At the SG4 level, ZrSn2Se6 (space group P-31c) (remark: doubtful: it includes the strain energy of another functional's geometry) shows an energy of formation of -0.61 eV per atom.